PBEsol gives neutral interstitial B in Al2Mo2Ti [P4/mbm, tetragonal] (30-atom cell, μi = μi(pure element)) a formation energy of 0.01 eV.
r²SCAN+SOC predicts that a neutral vacant Pd site in AgMg4PdPt2 [R-3m, rhombohedral] (32-atom cell, μi = μi(pure element)) (remark: doubtful: it includes the strain energy of another functional's geometry) has a formation energy of 1.16 eV.
PBEsol gives a neutral vacant Ir site (site 2 of 2) in Ir2Ni [Pnma, orthorhombic] (24-atom cell, Ir-rich growth conditions) a formation energy of 1.65 eV.
SevenNet-0 (machine-learned potential) gives a neutral vacant Mo site in ordered W0.875Mo0.125 [Im-3m, cubic] (32-atom cell, W-rich growth conditions) a formation energy of 2.93 eV.